First-principles data

Task: estimate the r²SCAN+rVV10 result for the etch step (*Ge)(*GeF)GeF2 + Cl(g) → (*Ge)GeClF2 + *GeF• (Cl• breaking the Ge-Ge chain bond; once the site has reacted with 1 F2) on Ge(110) with every top Ge atom bearing a single F (1.36 nm² slab cell).
Answer: product-state length of the new Ge-Cl bond 2.13 Å